DFT results

With r2SCAN+U, we obtain for CaWSbO6 (No. 15) a valence-band separation Ev1 − Ev2 within the VBM spin channel of 0.00 eV.

Calculations on BaOs2O8 (No. 12) with r2SCAN+rVV10 yield a valence-band separation Ev1 − Ev2 within the VBM spin channel of 0.00 eV.